First-principles data

crystal	system	method	remark	result
Si(110) with adsorbed H covering the rest of the surface	band of the antisymmetric deformation of SiH3 bonded to Si (2 modes per cell) at the reacting site before the step SiH3* → SiH* + H2(g) (at two bonded surface atoms (Si-SiH3 and Si-H)), lateral cell size 1.3 nm²	r2SCAN+rVV10	-	ω_harm (intensity-weighted mean) 938 cm^-1; harmonic wavenumber ν̃ of the deuterated analogue (D instead of H) 672 cm^-1
amorphous SiO2 surface carrying 4.1 × 10¹⁴ OH/cm²	band of the O-H stretch of weakly hydrogen-bonded OH bonded to Si (2 modes per cell) at the reacting site before the step O-H* + O-HfCl3* → (O)2HfCl2* + HCl (earlier: HfCl4 binds at O-H and loses Cl as HCl), lateral cell size 1.5 nm²	DFT (PBEsol)	such values missed their lab check in r2SCAN+rVV10; one small patch, and a learned potential made the glass	ω_harm (intensity-weighted mean) 3536 cm^-1